Simulation summary

free pair of neutral technetium and tungsten atoms, classical trajectories on the repulsive branch of the lowest potential curve found, at the stated c.m. energy by scalar-relativistic CCSD(T) (remark: not checked against measurements; less sure, as one determinant describes the pair poorly) -> momentum-transfer cross section (at 100 eV) 4.62 Å²
rutile cell of 8 TiO2 formula units in which hafnium replaces 1 of the titanium atoms, (110) film clamped to the lattice of IrO2, space group Imm2, the ideal rutile cell's axes a ≤ b by PBEsol on r2SCAN+rVV10 geometries (remark: not checked against measurements; functionals give different space groups; for one orientation of the dopants) -> mean Born effective charge of O along a -3.16 e, mean Born effective charge of O along b -3.16 e, mean Born effective charge of O along c -3.37 e
gas-phase dissociative electron attachment e⁻ + SnCl2(OEt) → SnCl2⁻ + OEt by B2GP-PLYP-D3(BJ)//ωB97X-D3(BJ) (remark: not checked against measurements; a structure keeps a stray imaginary mode) -> thermochemical threshold energy at 0 K -0.25 eV
InGaZnO4 (amorphous, low density, 5.24 g/cm³), O atom (bonded to 1 In, 1 Ga and 1 Zn at 1.85 to 2.08 Å), quenched sample no. 6, free of defects by r2SCAN with semicore states (remark: such values missed their lab check; a learned potential made the glass) -> quadrupole coupling C_Q of ¹⁷O 5.04 MHz
the gas-phase dissociative ionization e⁻ + BMe2(SMe) → BMe(SMe) + CH3⁺ + 2 e⁻ by B2GP-PLYP-D3(BJ)//ωB97X-D3(BJ) (remark: not checked against measurements) -> thermochemical threshold energy at 0 K 14.00 eV
lone Cu adatom on the Au-alloyed W(110) surface, with Au in 25% of top-layer sites by transition-state theory on PBEsol with r2SCAN+rVV10's prefactor (remark: not checked against measurements; the added element's arrangement is assumed; the prefactor is assumed, and may be tenfold off) -> rate per path of exchange with a surface atom (25 °C) 2200 s⁻¹, rate per path of exchange with a surface atom (100 °C) 140000 s⁻¹, rate per path of exchange with a surface atom (250 °C) 1.6e+07 s⁻¹, rate per path of exchange with a surface atom (400 °C) 2.2e+08 s⁻¹
amorphous Al2O3 with 7.2 OH/nm², reaction O-H* + AlMe2(OiPr) → O-AlMe2* + iPrOH (AlMe2(OiPr) = isopropoxodimethylaluminium) at a full inhibitor layer of acetylacetone (enol) (bound by Hacac + OH* → C5H7O2* + H2O; 3.6 per nm²), less one molecule per cell,, cell footprint 1.11 nm², gas pressure set to 10 Pa by transition-state theory on r2SCAN+rVV10 (remark: not checked against measurements; from a constrained structure, not a true saddle; one patch of a glass that a learned potential made; the slab has a lower form; with estimated vibrations) -> Arrhenius activation energy of the reaction from the adsorbed state (250 °C) 0.47 eV, log10 of the prefactor of the reaction from the adsorbed state in s⁻¹ (250 °C) 13.9, log10 of the rate constant of the reaction from the adsorbed state in s⁻¹ (250 °C) 9.4, log10 of the reaction probability per collision (250 °C) 0.0
Si(001)-(2×1) surface covered with adsorbed hydrogen, loss peak (mostly the Ge-H stretch of GeH2 bonded to two Si; the lower in wavenumber of 2 such) in the infrared difference spectrum (after less before, reacting groups only, field normal to the surface, 20 cm-1 line width) of the step H* + H* → H2(g) (with both atoms from the first of two neighbouring top atoms that aren't dimerised (SiH-H and GeH-H); each site atom also has an outer H), A_cell = 2.4 nm² by r2SCAN+rVV10 (remark: not checked against measurements; this method's intensities are noisy on Si and Ge, and weak ones by twofold or more; the product may have lower forms) -> infrared intensity lost (per cell, as that of one line of the same height) 7.3 km/mol